Simulation summary

Within SCAN+rVV10, Ba2ScLiO4 (barium scandium lithium oxide) (P4/mmm) is found to have an electron effective mass of 0.58 electron masses. Within SOGGA11, beta-BaHfP2O8 is found to have an electron effective mass of 0.82 electron masses. Within GLLB-SC, Zn3S2Te (I-4m2) is found to have an electron effective mass of 0.16 electron masses. Within TASK, TiGe2O6 (P-31m) is found to have an electron effective mass of 1.57 electron masses. Within rVV10, ordered WS1.2Se0.8 (Cm) (remark: doubtful) is found to have an electron effective mass of 0.59 electron masses. Within r2SCAN+rVV10, CsKSb2O4 (C2) is found to have an electron effective mass of 0.78 electron masses. Within mTASK, P2S3 (diphosphorus trisulfide) (Pnma) is found to have an electron effective mass of 0.49 electron masses. InAlO3 (indium aluminum oxide) (C2/m) was studied in rVV10, where its electron effective mass equals 0.25 electron masses.